[DFT (r2SCAN)] Ru at the Σ11 (113) symmetric tilt boundary about [1-10] in fcc Rh, replacing Rh, 1.19 solute atoms per nm² (remark: the solute's site lies off the boundary plane): shortest Ru-Rh contact = 2.62 angstrom, Bader charge of the Ru solute = 0.24 e, solute-induced expansion normal to the boundary (relative to the clean boundary) = 0.00 angstrom